formula, system, functional, remark, stable charge with the Fermi level at the VBM of monolayer MoS2 [e], stable charge with the Fermi level at the CBM of monolayer MoS2 [e]
near-interface hydrogen interstitial in a-SiO₂/ML-MoS₂, "5.1 Å into the amorphous SiO2 from interface 2, bonded to 1 O at charge +1, bonded to 1 Si at charge -1", TASK, one site in one model; shallow levels aren't counted; its depth differs with its charge, 1, -1